Calculated properties

## strontium oxide (SrO) (space group Pm-3m)
r²SCAN results
nearest neighbours (Sr–O): 2.69 Å

## cadmium indium selenide (CdIn2Se4) (space group I-42m)
r²SCAN+rVV10 results
nearest neighbours (In–Se): 2.60 Å
nearest neighbours (Cd–Se): 2.65 Å

## Cu2CdSnTe2Se2 (space group Fmm2)
r²SCAN+rVV10 results
nearest neighbours (Cu–Se): 2.43 Å
nearest neighbours (Cu–Te): 2.55 Å
nearest neighbours (Sn–Se): 2.61 Å
nearest neighbours (Cd–Se): 2.67 Å

## Li5AlS4 (space group P21/m)
r²SCAN results
nearest neighbours (Al–S): 2.24 Å
nearest neighbours (Li–S): 2.38 Å